Task: estimate the HSE result for a (30-1)-oriented surface of monoclinic ordered ZnTe0.5Se0.5 (Cm) (outermost layer Zn, subsurface Zn3Te2Se2, from the bulk band edges).
Answer: valence band maximum below the vacuum level 5.76 eV

Q: What does r2SCAN+rVV10 with HSE06 band edges give for the point defect F(Te) in tetragonal ordered Mg0.5Hg0.5Te (I-42d) (in the growth that favours it most)?
A: The formation energy with the Fermi level at midgap is 1.30 eV.

Task: estimate the HSE result for a (11-21)-oriented surface of CdI2-type titanium dichloride (P-3m1) (outermost layer Cl, subsurface Ti, from the bulk band edges).
Answer: valence band maximum below the vacuum level 5.04 eV

Task: estimate the r2SCAN with HSE06 band edges result for Pm on Sr's site in Sr2InTaO6 (C2/m).
Answer: spectral width of the emission at T = 300 K (h⁺ capture, initial q = 0) 0.69 eV

Task: estimate the HSE result for a random substitutional alloy of Ga1.75Sb0.25O3 (C2/m) (remark: The cell didn't keep the structure that is given, since its atoms moved up to 1.1 Å from their sites, so its values are those of a distorted form).
Answer: calculated band gap including spin-orbit coupling 2.51 eV

Task: estimate the r2SCAN with HSE06 band edges result for Al on Mg's site in MgGa2SiAs4 (I-42m) (in the growth that favours it most).
Answer: formation energy with the Fermi level at midgap 0.16 eV

Task: estimate the r2SCAN+U on a learned potential's paths result for Vac(F) migration in cubic rubidium hexafluoronickelate(IV) (Fm-3m) (ion charge: -1, path: the easiest that leads in all three directions).
Answer: 3D migration barrier 1.60 eV

Task: estimate the r2SCAN with HSE06 band edges result for Li on Ca's site in Ca2TiO4 (Pnma) (site 4a at 0 0 0) (remark: further charges may be stable).
Answer: unpaired-electron count n_unp at a net charge of 0 1 and unpaired-electron count n_unp at a net charge of -1 0.00

Q: What does r²SCAN give for a (041)-oriented surface of orthorhombic Al3Pt5 (Pbam) (outermost layer Pt2Al, subsurface PtAl)?
A: The vertical relaxation of surface aluminum (negative towards the centre of the slab) is -0.10 angstrom and the vertical relaxation of surface platinum (negative towards the centre of the slab) is -0.16 angstrom.

Task: estimate the r²SCAN result for a (010)-oriented surface of monoclinic O6PSrV (P21/c) (outermost layer O, subsurface Sr, O and O).
Answer: vertical relaxation of surface oxygen (negative towards the centre of the slab) -0.18 angstrom

Q: What does HSE give for the point defect N(O) in calcio-olivine (dicalcium silicate) (site 4c at 0.41 0.25 0.25)?
A: The (1+/0) charge transition level above the VBM is 1.08 eV, the (1+/0) charge transition level below the CBM is 4.86 eV, the (0/1-) charge transition level above the VBM is 2.85 eV and the (0/1-) charge transition level below the CBM is 3.10 eV.

Task: estimate the r²SCAN result for a (100)-oriented surface of tetragonal Pt12Si5 (I4/m) (outermost layer Si, subsurface Pt).
Answer: work function 5.02 eV

Task: estimate the r²SCAN result for a (010)-oriented surface of triclinic Ba13Bi11O36 (P-1) (outermost layer 4 O, subsurface 2 O).
Answer: direction-averaged surface stress (tensile positive) 0.1 N/m

Task: estimate the r²SCAN result for a (100)-oriented surface of orthorhombic V5W3 (Cmmm) (outermost layer 4 V, subsurface VW3 and, on the other side, outermost layer VW3, subsurface 4 V).
Answer: mean surface energy γ 3.03 J/m2 and average isotropic surface stress (positive = tensile) 3.5 N/m

Task: estimate the r2SCAN+U result for the (001) surface of AgCoPtO4 (Imma) (ending in half a plane of Ag over 2 O, from the bulk band edges).
Answer: conduction band minimum below the vacuum level 4.27 eV

Task: estimate the r²SCAN result for a (110)-oriented surface of cubic Al12W (Im-3) (outermost layer a half-occupied layer of Al, subsurface 2 Al and 2 Al).
Answer: work function 4.02 eV

Q: What does HSE give for Fe on In's site in InAlAs2 (R3m)?
A: The (0/1-) charge transition level above the VBM is 0.51 eV and the (0/1-) charge transition level below the CBM is 0.88 eV.

Q: What does r²SCAN give for a (010)-oriented surface of monoclinic tin thiohypodiphosphate (P21/c) (outermost layer S, subsurface S, from the bulk band edges)?
A: The conduction band minimum below the vacuum level is 4.06 eV.

Task: estimate the r2SCAN+rVV10 with HSE06 band edges result for the point defect Fe(Mg) in cubic ordered Mg0.125Cd0.875Te (F-43m).
Answer: spectral width of the emission at T = 300 K (e⁻ capture, initial q = +1) 0.20 eV

Q: What does r2SCAN with HSE06 band edges give for the point defect Vac(F) in orthorhombic F5GaMg (C2221) (site 8c at 0.2 0.1 1.0) (remark: further charges may be stable)?
A: The ZPL energy for hole capture by the 0 charge state is 6.20 eV, the Franck–Condon shift for hole capture at charge 0 is 2.42 eV, the mean phonon energy ħω for hole capture at q = 0 is 46 meV, the lower limit of the Huang-Rhys parameter for hole capture at q = 0 is 53.0, the crossing-point barrier for nonradiative multiphonon hole capture by the center in charge state 0 is 1.48 eV and the vertical emission energy for radiative hole capture by the 0 state is 3.79 eV.

Task: estimate the HSE result for the point defect Zr(i) in o-zirconium(IV) nitride.
Answer: (4+/3+) charge transition level above the VBM 1.49 eV and (4+/3+) charge transition level below the CBM 0.49 eV

Task: estimate the r²SCAN result for the (100) surface of Cr2B (I4/mcm) (ending in half a plane of B over Cr).
Answer: vertical relaxation of surface boron (negative towards the centre of the slab) -0.17 angstrom

Q: What does DD-RSH-CAM give for the point defect Ge(i) in antifluorite magnesium germanide (Fm-3m) (remark: further charges may be stable)?
A: The (2+/1+) charge transition level above the VBM is 0.45 eV, the (2+/1+) charge transition level below the CBM is 0.04 eV, the (1+/0) charge transition level above the VBM is 0.49 eV and the (1+/0) charge transition level below the CBM is 0.00 eV.

Q: What does HSE give for C(Si)-Sn(Si) in alpha-quartz silica?
A: The binding energy Eb (EF at the VBM, positive means attraction) is 0.57 eV, the binding energy Eb (EF at midgap, positive means attraction) is 0.55 eV and the binding energy Eb (neutral pair from neutral constituents, positive means attraction) is 0.55 eV.

Task: estimate the r2SCAN with HSE06 band edges result for Ge vacancy in CuAlGeS4 (I-4) (remark: further charges may be stable).
Answer: unpaired-electron count n_unp at a net charge of +1 1, unpaired-electron count n_unp at a net charge of 0 0.00, unpaired-electron count n_unp at a net charge of -1 1, unpaired-electron count n_unp at a net charge of -2 0.00 and unpaired-electron count n_unp at a net charge of -3 1

Task: estimate the r2SCAN with HSE06 band edges result for interstitial Al in Ba3Al4O9 (P-1) (remark: further charges may be stable).
Answer: unpaired-electron count n_unp at a net charge of +3 0.00, unpaired-electron count n_unp at a net charge of +2 1 and unpaired-electron count n_unp at a net charge of +1 0.00

Task: estimate the r²SCAN result for the (31-3) surface of η2-CuAl (C2/m) (ending in Al over CuAl).
Answer: work function 4.66 eV

Q: What does r2SCAN+U give for a (101)-oriented surface of melilite-type Ba2CoGe2O7 (outermost layer O (out of GeO), subsurface Ba, 2 O, Ge (out of GeO) and CoO)?
A: The vertical relaxation of surface oxygen (negative towards the centre of the slab) is -0.14 angstrom.

Task: estimate the r²SCAN result for a (010)-oriented surface of monoclinic BiO4Y (C2/c) (outermost layer 2 O, subsurface Y).
Answer: vertical relaxation of surface oxygen (negative towards the centre of the slab) -0.03 angstrom

Q: What does HSE give for the (110) surface of CuFeS2 (I-42d) (ending in CuFeS2 over CuFeS2, from the bulk band edges)?
A: The conduction band minimum below the vacuum level is 5.12 eV.

Q: What does HSE give for the point defect H(i) in orthorhombic yttrium metaborate (Ibam) (remark: further charges may be stable)?
A: The (1+/1-) charge transition level above the VBM is 3.58 eV and the (1+/1-) charge transition level below the CBM is 3.35 eV.

Task: estimate the r2SCAN+rVV10 with HSE06 band edges result for the point defect Vac(Sn) in tetragonal AgCuSe4SnZn (I-4) (remark: further charges may be stable).
Answer: unpaired-electron count n_unp at a net charge of +2 0.00, unpaired-electron count n_unp at a net charge of +1 1 and unpaired-electron count n_unp at a net charge of 0 0.00